Calculated properties

Task: estimate the LDA result for the O_i× defect in Au7 Cu1 [No. 12] (24-atom cell, Au-rich growth conditions) (remark: doubtful: it includes the strain energy of another functional's geometry).
Answer: energy of formation -0.7 eV

Q: What does Stillinger-Weber (force field) give for a (1 0 0)-oriented surface of Hg5 Se2 Te3 [No. 44] (t_film = 9.2 Å)?
A: The surface energy is 0.5 J/m^2.

Q: What does HSEsol give for the (100) surface of In3NAs2 [I-4m2] (8.1 Å film) (remark: doubtful: the step to a band edge, which was taken from another method's bands, may not hold here)?
A: The calculated band gap is 0.0 eV.

Task: estimate the PBEsol result for a (1 1 0)-oriented surface of C1 N1 Ti2 [No. 123] (t_film = 6.4 Å).
Answer: average nearest-neighbor distance ⟨dNN⟩ 2.076 Å, separation of the film's two opposite outermost atomic planes 4.380 Å and minimum interatomic distance 2.008 Å